Tl2HgI4 [I-4] | PBE | V/N 56.0 Å^3/atom
CsCuI$_2$ [#119], ISPIN = 1 | r²SCAN+rVV10 | ρ 5.23 g/cm^3 | cohesive energy per atom 2.92 eV/atom